formula & case & theory & remark & forward intrinsic coercive field (maximum-slope estimate from the switching path) [MV/cm] & intrinsic coercive field for backward switching, from the steepest slope of the energy path [MV/cm] \\
\hline
polar o-HfO2 with 6.25% of the cations replaced by Si & σ = 0, one Hf30Si2O64 SQS supercell, coherent polarization reversal with polar/spacer layer exchange & DFT (PBEsol) & the same calculation in r2SCAN+rVV10 missed its lab check; real films switch at far lower fields & 8.9 & 7.8 \\
polar orthorhombic Hf0.5Zr0.5O2 (space group 29) with cation-site Mg at 3.12% and compensating O vacancies on 1.56% of the O sublattice & (111) film, 0% biaxial strain, Zr16Hf15MgO63 SQS cell, homogeneous polarization switching with polar and spacer layers interchanged & r2SCAN+rVV10 & this method missed its lab check; real films switch at far lower fields & 11.7 & 10.5 \\
wurtzite Al0.67Sc0.33N with P on 8.33% of the anion sites & stress-free, one quasi-random Al32Sc16P4N44 cell, uniform polarization reversal through the layered hexagonal structure & r2SCAN+rVV10 & this method missed its lab check; real films switch at far lower fields & 22.7 & 22.3 \\
orthorhombic Pca2_1 Hf0.5Zr0.5O2 doped with Ge on 3.12% of the cation sites, with uncompensated vacancies on 1.56% of the O sites & zero stress, single Zr16Hf15GeO63 SQS, homogeneous polarization switching via Pbcm, O ions crossing the cation planes & r2SCAN meta-GGA & the same calculation in r2SCAN+rVV10 missed its lab check; real films switch at far lower fields & 15.4 & 15.4 \\